Calculated properties

MgV4O9 (P4/n), at 300 K by r2SCAN+U → lattice thermal conductivity along the a axis 2.1 W/mK, lattice thermal conductivity along the b axis 2.1 W/mK, κ_ph ∥ c 1.3 W/mK
HfO2 (Pbca) by r2SCAN → electron Fröhlich coupling constant 2.68, electron polaron stabilization energy 223 meV, effective mass of the electron polaron 2.7 m_e, mean LO phonon frequency ω_LO 80 meV
AgScV2O7 (C2) by r2SCAN → ΔH_f -2.56 eV atom⁻¹
Sr2Ag2RuO6 (C2/m) by r2SCAN (remark: has imaginary modes; without LO-TO splitting) → top zone-centre optical mode 641 cm-1
BaLaAgSe2S (Cmcm) by r2SCAN+rVV10 → avg. on-site spring constant k of Ag 62 N/m, avg. on-site spring constant k of Ba 58 N/m, avg. on-site spring constant k of La 120 N/m, avg. on-site spring constant k of Se 80 N/m, avg. on-site spring constant k of S 96 N/m
SrScO(BO3) (Pnma) by HSE06 → clamped-ion dielectric permittivity ε(∞) 3.14, optical index n 1.77, birefringence magnitude 0.034, normal-incidence reflectivity from ε_∞ 0.078, clamped-ion polarisability 8.72 Å³ per formula unit
MgGa2SnAs4 (I-42m), calculated at 300 K by r2SCAN+rVV10 → κ_L 16 W/mK, lattice contribution to thermal conductivity in the isotopically pure limit 16 W/mK, lattice thermal conductivity at a crystallite size of 100 nm 6.4 W/mK, lattice thermal diffusivity α_L 10 mm²/s, C_V 1.55 MJ/(m³ K), anharmonic phonon linewidth as a percentage of phonon frequency (weighted by heat capacity) 0.66
Ti3O (P-31c) by r2SCAN → mean α_L (100 K) 2.6 ×10⁻⁶ K⁻¹, mean α_L (200 K) 5.9 ×10⁻⁶ K⁻¹, mean α_L (300 K) 7.3 ×10⁻⁶ K⁻¹, mean α_L (400 K) 8.0 ×10⁻⁶ K⁻¹, mean α_L (500 K) 8.4 ×10⁻⁶ K⁻¹, mean α_L (700 K) 8.7 ×10⁻⁶ K⁻¹; vs observed: Ti3O (phase not stated): linear thermal expansion coefficient = 3.3 10⁻⁶/K (293 to 373 K)